DFT results

* thermal ALD of CoSi on Co/Si-terminated CoSi(100) from CoCp(CO)2, then Si2H6, doses: 10 Pa for 2 s then 100 Pa for 10 s, with 5 s purges: a mean-field microkinetic model on rev-vdW-DF2 (worse than guessing on published processes) (remark: this model missed its lab check; growth from the precursor alone may be false; the model has no sink for the precursor's carbon, so any that stays limits growth; no growth of CoSi, with solid C favoured; that may be false, as this functional puts deposition too far uphill) net Co growth per cycle (100 °C) 0.00 atoms/nm², net Si growth per cycle (100 °C) 0.00 atoms/nm²
* thermal ALD process for CoSi$_2$ with Co$_2$(CO)$_8$ as the first precursor and SiH$_2$I$_2$ as the second reactant on Si-terminated CoSi$_2$(111), doses: 10 Pa for 2 s then 100 Pa for 10 s, with 5 s purges: a mean-field microkinetic model on optB88-vdW//rev-vdW-DF2 (worse than guessing on published processes) (remark: this model missed its lab check; growth from the precursor alone may be false; the model has no sink for the precursor's carbon, so any that stays limits growth; no growth of CoSi2, with solid C favoured; that may be false, as this functional puts deposition too far uphill) net Co growth per cycle (100 °C) 0.00 atoms/nm², net Si growth per cycle (100 °C) 0.00 atoms/nm²